When Al_Mg–B_Mg in magnesium oxide (charge +2, atom: B with 3 O at 1.41 Å and 3 Mg at 2.44 to 2.45 Å, part of the defect) is calculated with HSE06 ΔSCF on r²SCAN geometries (remark: such values missed their lab check, which had only other elements), the B 1s core-level shift with respect to B_Mg in the +1 charge state is 0.26 eV. We ran HSE06 ΔSCF on r²SCAN geometries on B_Be–B_Be in bromellite (beryllium oxide) (charge -2, atom: B with 2 O at 1.40 to 1.62 Å, 1 B at 1.53 Å and 2 Be at 1.97 to 1.99 Å, part of the defect) (remark: such values missed their lab check, which had only other elements) and found that its B 1s core-level shift with respect to B_Be in the +1 charge state is -6.90 eV.